Computed values

- YbIrH$_3$ (space group Pm$\bar{3}$m, no. 221): DFT (r2SCAN) resistivity anisotropy ρ$_{max}$/ρ$_{min}$ (r2SCAN) 1, temperature coefficient of resistivity (TCR) due to electron-phonon scattering at 300 K, calculated with r2SCAN 0.574 % per K